Computed values

[Boltzmann equation in PET-MAD, on a structure that the potential relaxed and DFT didn't] LaVO4 (P21/c), temperature: 600: relative coherence contribution to the lattice thermal conductivity at 600 K (BTE, machine-learned potential) = 44.14 %, relative weight of the four-phonon channel in the scattering of phonons that carry heat, from MLIP-based Boltzmann transport at 600 K = 14.5 %, phonon mean free path at 50% cumulative lattice thermal conductivity at 600 K (BTE, machine-learning potential) = 2.6 nm, κ_L along a at 600 K (MLIP, BTE) = 1.32 W/(m K), b-axis lattice thermal conductivity at 600 K (machine-learned interatomic potential, phonon BTE) = 1.22 W/(m K), lattice thermal conductivity κ_L in the c direction at 600 K from the phonon BTE with a machine learning interatomic potential = 1.48 W/(m K)
[Boltzmann equation in PET-MAD, on a structure that the potential relaxed and DFT didn't] Sr3Al2Si3O12 (Ia-3d), temperature: 600: relative coherence contribution to the lattice thermal conductivity at 600 K (BTE, machine-learned potential) = 28.92 %, relative weight of the four-phonon channel in the scattering of phonons that carry heat, from MLIP-based Boltzmann transport at 600 K = 5.8 %, phonon mean free path at 50% cumulative lattice thermal conductivity at 600 K (BTE, machine-learning potential) = 32.0 nm, κ_L along a at 600 K (MLIP, BTE) = 3.80 W/(m K), b-axis lattice thermal conductivity at 600 K (machine-learned interatomic potential, phonon BTE) = 3.80 W/(m K), lattice thermal conductivity κ_L in the c direction at 600 K from the phonon BTE with a machine learning interatomic potential = 3.80 W/(m K)
[Boltzmann equation in PET-MAD, on a structure that the potential relaxed and DFT didn't] V₂Mg₂BaO₈ (I4₁/acd), temperature: 600: relative coherence contribution to the lattice thermal conductivity at 600 K (BTE, machine-learned potential) = 43.00 %, relative weight of the four-phonon channel in the scattering of phonons that carry heat, from MLIP-based Boltzmann transport at 600 K = 6.8 %, phonon mean free path at 50% cumulative lattice thermal conductivity at 600 K (BTE, machine-learning potential) = 8.4 nm, κ_L along a at 600 K (MLIP, BTE) = 1.61 W/(m K), b-axis lattice thermal conductivity at 600 K (machine-learned interatomic potential, phonon BTE) = 1.61 W/(m K), lattice thermal conductivity κ_L in the c direction at 600 K from the phonon BTE with a machine learning interatomic potential = 2.63 W/(m K)